DFT results

| formula | space group | theory | theoretical band gap [eV] |
|---|---|---|---|
| HfNbSn2Te8 | Cm | PBE+D3(BJ) | 0.00 |